Task: estimate the HSE06 result for MoReS$_4$ [P$\bar{6}$m2, #187] (P = 1 GPa).
Answer: magnetic moment 0.17 Bohr magnetons per atom

Task: estimate the PBE+U result for Li$_2$Ag$_3$FeF$_8$ [R$\bar{3}$m, #166].
Answer: magnetic moment 0.36 Bohr magnetons per atom

Q: What does TPSS give for HfVO4 [P-421m] (spins ferromagnetic)?
A: The magnetic moment is 0.17 Bohr magnetons per atom.

Task: estimate the PBE result for MnCd3SeTe3 [Amm2] (at 4 GPa).
Answer: magnetic moment 0.62 Bohr magnetons per atom